DFT results

- Al2Te5 (C2/m), p-type conduction: HSE06+SOC peak thermoelectric power factor per relaxation time at room temperature for a thermopower magnitude of 100 μV/K or more 13 ×10¹⁰ W/(m K² s)